compound; symmetry; system; theory; remark; result
Cd6S2Se3Te; Cm; +1.6% biaxial strain in the (001) plane, other dimensions held; r2SCAN meta-GGA; -; "energy relative to the unstrained structure 4.959 meV atom⁻¹; ⟨σ∥⟩ (tension positive) 1.680 GPa"
tetragonal Cu₂CoMgB; #123; -; HSE06 hybrid DFT; -; calculated band-gap energy 0.00 eV
Sn6Pb5Si5; P3m1; -; TPSS; -; DOS within ~0.4 eV of EF 0.253 states/eV per atom
monoclinic AlZn₂Au₈; #12; -3% biaxial strain in the (100) plane; r2SCAN meta-GGA; -; V/N 16.6 Å^3/atom
monoclinic Ti₃Cu₈; #12; -; r2SCAN meta-GGA; -; magnetic moment 0.12 μ_B/atom
trigonal Ga₆TeSe₂S₃; #156; -; r2SCAN+D3(BJ); -; CBM effective mass 0.21 m_0
tetragonal Ag₄PtSc₅; #123; -; MS1; -; V/N 19.5 Å^3/atom
tetragonal MgRbP; #129; -; DFT (PBEsol); without LO-TO splitting; highest-frequency Γ mode without LO–TO splitting 334 cm-1
MgCu4Sn-type Ni₄LaMg; -; +3% biaxial strain in the (001) plane, other dimensions held; r2SCAN meta-GGA; -; "average nearest-neighbor distance 2.643 Å; distance from magnesium to the closest atom in its first coordination shell 2.936 Å; maximum first-shell Mg–neighbour separation r_max 3.124 Å"
tetragonal Au₂PdTa₃; #123; -; DFT (PBEsol); -; "elastic stiffness constant C33 329.3 GPa; elastic stiffness constant C44 129.6 GPa; Poisson's ratio νH in the Hill approximation 0.329; longitudinal sound velocity vl (polycrystalline) 4.371 km/s; vt (polycrystal) 2.205 km/s; Debye temperature ΘD from the average sound velocity 288.9 K"
monoclinic CoY₃Te; #11; +4.5% shear strain between [010] and [100]; HSE06 hybrid DFT; doubtful: the cells may differ in a second way, such as a distortion that only some of them made, so their differences needn't come from the stated change; "DOS within ~0.2 eV of EF 0.371 states/eV per atom; energy relative to the unstrained structure 0.554 meV atom⁻¹; τ 0.980 GPa"
monoclinic C₁₄H₂₄Sn₂; #12; -; HSE06+D3; -; calculated band-gap energy 5.71 eV
orthorhombic MoNb₁₅; #65; -; r2SCAN meta-GGA; -; V/N 17.8 Å^3/atom
Pt3BiSb2; Cmcm; -; r2SCAN meta-GGA; -; "a 12.75 Å; cell parameter along the b axis 7.342 Å; c 5.535 Å; ρ 13.30 g cm⁻³; average nearest-neighbor distance 2.765 Å"
rhombohedral Sc₂NaSbO₆; #146; on the lattice of NaSc2BiO6; DFT (PBEsol); -; bulk modulus K 105 GPa
BiAlPAs; Cm; -; r2SCAN meta-GGA; -; calculated band-gap energy 0.26 eV